Calculated properties

1. europium aluminium borate (No. 5): DFT (r2SCAN) electrons per atom (filled shells, B 2p) 1.0, band centre from the valence band top (filled shells, B 2p) -4.86 eV, electrons per atom (filled shells, O 2p) 5.0, band centre from the valence band top (filled shells, O 2p) -3.13 eV
2. BiCuMo2O8 (bismuth copper molybdenum oxide) (No. 1): DFT (r2SCAN) electrons per atom (filled shells, Mo 4d) 3.4, band centre from the valence band top (filled shells, Mo 4d) -5.98 eV, electrons per atom (filled shells, O 2p) 4.8, band centre from the valence band top (filled shells, O 2p) -4.52 eV
3. C3H10Cl2N2 (No. 14): r2SCAN+rVV10 electrons per atom (filled shells, Cl 3p) 5.4, band centre from the valence band top (filled shells, Cl 3p) -1.36 eV
4. Zr-Pt-Zn compound Zr6PtZn (No. 139): DFT (r2SCAN) electrons per atom (filled shells, Zr 4d) 3.1, band centre from the Fermi level (filled shells, Zr 4d) -1.56 eV, electrons per atom (filled shells, Pt 5d) 9.0, band centre from the Fermi level (filled shells, Pt 5d) -3.89 eV, electrons per atom (filled shells, Zn 3d) 9.9, band centre from the Fermi level (filled shells, Zn 3d) -7.49 eV
5. TlBa2AcF8 (thallium barium actinium fluoride) (No. 119): DFT (r2SCAN) electrons per atom (filled shells, Ac 6d) 0.9, band centre from the valence band top (filled shells, Ac 6d) -3.16 eV, electrons per atom (filled shells, Ac 5f) 0.4, band centre from the valence band top (filled shells, Ac 5f) -2.64 eV, electrons per atom (filled shells, F 2p) 5.7, band centre from the valence band top (filled shells, F 2p) -2.48 eV
6. Ag2PbIrCl8 (silver lead iridium chloride) (No. 10): r2SCAN+rVV10 electrons per atom (filled shells, Ag 4d) 9.8, band centre from the Fermi level (filled shells, Ag 4d) -2.31 eV, electrons per atom (filled shells, Pb 6s) 2.0, band centre from the Fermi level (filled shells, Pb 6s) -6.81 eV, electrons per atom (filled shells, Pb 6p) 1.2, electrons per atom (filled shells, Ir 5d) 7.3
7. Mn2Ni9Ga (P4/mmm): DFT (r2SCAN) electrons per atom (filled shells, Mn 3d) 5.7, band centre from the Fermi level (filled shells, Mn 3d) -2.58 eV, electrons per atom (filled shells, Ni 3d) 8.8, band centre from the Fermi level (filled shells, Ni 3d) -2.10 eV, electrons per atom (filled shells, Ga 4s) 1.3, band centre from the Fermi level (filled shells, Ga 4s) -7.56 eV
8. Ni-Ir-Pt compound Ni2IrPt3 (No. 65): DFT (r2SCAN) electrons per atom (filled shells, Ni 3d) 8.7, band centre from the Fermi level (filled shells, Ni 3d) -1.98 eV, electrons per atom (filled shells, Ir 5d) 7.9, band centre from the Fermi level (filled shells, Ir 5d) -3.36 eV, electrons per atom (filled shells, Pt 5d) 8.9, band centre from the Fermi level (filled shells, Pt 5d) -3.95 eV
9. La3AgMn4O12 (lanthanum silver manganese oxide) (No. 3): r2SCAN+U electrons per atom (filled shells, Ag 4d) 9.9, band centre from the Fermi level (filled shells, Ag 4d) -1.87 eV, electrons per atom (filled shells, La 5d) 1.1, band centre from the Fermi level (filled shells, La 5d) -3.92 eV, electrons per atom (filled shells, La 4f) 0.2, band centre from the Fermi level (filled shells, La 4f) -2.96 eV
10. HfZr2Ni2Pd2As4 (Pm): DFT (r2SCAN) electrons per atom (filled shells, Pd 4d) 9.2, band centre from the Fermi level (filled shells, Pd 4d) -3.71 eV, electrons per atom (filled shells, As 4s) 1.5, band centre from the Fermi level (filled shells, As 4s) -12.20 eV, electrons per atom (filled shells, As 4p) 3.8, band centre from the Fermi level (filled shells, As 4p) -4.32 eV
11. Hg3GeS2F6 (No. 164): r2SCAN+rVV10 electrons per atom (filled shells, Hg 5d) 9.9, band centre from the valence band top (filled shells, Hg 5d) -4.78 eV, electrons per atom (filled shells, Ge 4s) 0.5, band centre from the valence band top (filled shells, Ge 4s) -6.80 eV, electrons per atom (filled shells, Ge 4p) 0.7, band centre from the valence band top (filled shells, Ge 4p) -3.70 eV
12. tetragonal bismuthyl chloride: r2SCAN+rVV10 electrons per atom (filled shells, Cl 3p) 5.5, band centre from the valence band top (filled shells, Cl 3p) -1.52 eV
13. Cu2OF2 (No. 72): r2SCAN+U electrons per atom (filled shells, Cu 3d) 9.2, band centre from the valence band top (filled shells, Cu 3d) -3.02 eV, electrons per atom (filled shells, O 2p) 5.1, band centre from the valence band top (filled shells, O 2p) -3.03 eV, electrons per atom (filled shells, F 2p) 5.7, band centre from the valence band top (filled shells, F 2p) -3.20 eV
14. Cs3Y3USe8 (cesium yttrium uranium selenide) (No. 166): r2SCAN+rVV10 electrons per atom (filled shells, Se 4p) 4.8, band centre from the valence band top (filled shells, Se 4p) -2.45 eV
15. Li8P2Se (No. 71): DFT (r2SCAN) electrons per atom (filled shells, P 3p) 5.0, band centre from the valence band top (filled shells, P 3p) -1.56 eV, electrons per atom (filled shells, Se 4p) 5.3, band centre from the valence band top (filled shells, Se 4p) -3.23 eV
16. MnFe2Cl6 (manganese iron chloride) (No. 72): r2SCAN+U+rVV10 electrons per atom (filled shells, Mn 3d) 5.2, band centre from the valence band top (filled shells, Mn 3d) -2.59 eV, electrons per atom (filled shells, Fe 3d) 6.2, band centre from the valence band top (filled shells, Fe 3d) -3.33 eV, electrons per atom (filled shells, Cl 3p) 5.6, band centre from the valence band top (filled shells, Cl 3p) -2.33 eV
17. RbBiCuBr6 (rubidium bismuth copper bromide) (No. 1): r2SCAN+U+rVV10 electrons per atom (filled shells, Rb 4p) 6.0, band centre from the valence band top (filled shells, Rb 4p) -9.44 eV, electrons per atom (filled shells, Bi 6s) 2.0, band centre from the valence band top (filled shells, Bi 6s) -9.32 eV, electrons per atom (filled shells, Bi 6p) 2.0, electrons per atom (filled shells, Cu 3d) 9.5
18. ordered Hf0.5Zr0.5Al3 (No. 107): DFT (r2SCAN) electrons per atom (filled shells, Hf 5d) 3.6, band centre from the Fermi level (filled shells, Hf 5d) -2.55 eV, electrons per atom (filled shells, Zr 4d) 3.6, band centre from the Fermi level (filled shells, Zr 4d) -2.39 eV, electrons per atom (filled shells, Al 3p) 2.1, band centre from the Fermi level (filled shells, Al 3p) -3.78 eV
19. CuAu6In2 (P42/mnm): DFT (r2SCAN) electrons per atom (filled shells, In 5p) 2.5, band centre from the Fermi level (filled shells, In 5p) -4.31 eV
20. GaAl2Te3 (gallium aluminum telluride) (No. 12): r2SCAN+rVV10 electrons per atom (filled shells, Ga 4s) 1.2, band centre from the valence band top (filled shells, Ga 4s) -6.48 eV, electrons per atom (filled shells, Ga 4p) 1.9, electrons per atom (filled shells, Al 3p) 1.9, electrons per atom (filled shells, Te 5s) 1.7, band centre from the valence band top (filled shells, Te 5s) -11.08 eV
21. GdLu7O12 (I212121): DFT (r2SCAN) electrons per atom (filled shells, Lu 4f) 14, band centre from the valence band top (filled shells, Lu 4f) -1.68 eV, electrons per atom (filled shells, O 2p) 4.9, band centre from the valence band top (filled shells, O 2p) -2.06 eV
22. TmMoO4 (C2/c): r2SCAN+U electrons per atom (filled shells, Tm 5d) 1.1, band centre from the valence band top (filled shells, Tm 5d) -4.66 eV, electrons per atom (filled shells, Mo 4d) 3.5, band centre from the valence band top (filled shells, Mo 4d) -4.94 eV, electrons per atom (filled shells, O 2p) 4.9, band centre from the valence band top (filled shells, O 2p) -3.96 eV
23. Sc-Mg-Fe compound Sc4Mg3Fe (No. 123): DFT (r2SCAN) electrons per atom (filled shells, Sc 3d) 2.0, band centre from the Fermi level (filled shells, Sc 3d) -1.13 eV, electrons per atom (filled shells, Fe 3d) 6.9, band centre from the Fermi level (filled shells, Fe 3d) -1.80 eV
24. Ga3Cm(BO3)4 (R32): DFT (r2SCAN) electrons per atom (filled shells, Ga 4s) 0.5, band centre from the valence band top (filled shells, Ga 4s) -6.88 eV, electrons per atom (filled shells, Ga 4p) 0.8, band centre from the valence band top (filled shells, Ga 4p) -4.73 eV, electrons per atom (filled shells, Cm 6d) 1.1, band centre from the valence band top (filled shells, Cm 6d) -3.39 eV
25. LaCoNi2 (R3m): DFT (r2SCAN) electrons per atom (filled shells, Ni 3d) 8.8, band centre from the Fermi level (filled shells, Ni 3d) -2.06 eV
26. SrMgMn(PO4)2 (No. 2): r2SCAN+U electrons per atom (filled shells, Mn 3d) 5.2, band centre from the valence band top (filled shells, Mn 3d) -2.18 eV, electrons per atom (filled shells, P 3p) 1.0, band centre from the valence band top (filled shells, P 3p) -6.19 eV, electrons per atom (filled shells, O 2p) 5.1, band centre from the valence band top (filled shells, O 2p) -3.94 eV
27. Zr2BiSb2 (zirconium bismuth antimonide) (No. 127): DFT (r2SCAN) electrons per atom (filled shells, Sb 5s) 1.6, band centre from the Fermi level (filled shells, Sb 5s) -9.60 eV, electrons per atom (filled shells, Sb 5p) 3.5, band centre from the Fermi level (filled shells, Sb 5p) -3.04 eV
28. Mg-Ga compound Mg2Ga (No. 190): DFT (r2SCAN) electrons per atom (filled shells, Ga 4s) 1.6, band centre from the Fermi level (filled shells, Ga 4s) -6.37 eV, electrons per atom (filled shells, Ga 4p) 3.6, band centre from the Fermi level (filled shells, Ga 4p) -2.51 eV
29. La-Fe-Ga compound LaFe5Ga7 (No. 44): DFT (r2SCAN) electrons per atom (filled shells, Ga 4s) 1.1, band centre from the Fermi level (filled shells, Ga 4s) -6.73 eV, electrons per atom (filled shells, Ga 4p) 2.3, band centre from the Fermi level (filled shells, Ga 4p) -3.87 eV
30. Mg3Ga2Sn (P4/mmm): DFT (r2SCAN) electrons per atom (filled shells, Sn 5p) 3.2, band centre from the Fermi level (filled shells, Sn 5p) -3.29 eV
31. LaMnNiP2 (lanthanum manganese nickel phosphide) (No. 119): DFT (r2SCAN) electrons per atom (filled shells, La 5d) 2.2, electrons per atom (filled shells, La 4f) 0.2, band centre from the Fermi level (filled shells, La 4f) -2.00 eV, electrons per atom (filled shells, Mn 3d) 5.7, band centre from the Fermi level (filled shells, Mn 3d) -3.22 eV, electrons per atom (filled shells, Ni 3d) 8.9
32. Y-Ni-In compound Y2Ni9In (No. 65): DFT (r2SCAN) electrons per atom (filled shells, Y 4d) 2.2, band centre from the Fermi level (filled shells, Y 4d) -2.71 eV, electrons per atom (filled shells, Ni 3d) 8.9, band centre from the Fermi level (filled shells, Ni 3d) -1.86 eV, electrons per atom (filled shells, In 5s) 1.2, band centre from the Fermi level (filled shells, In 5s) -6.84 eV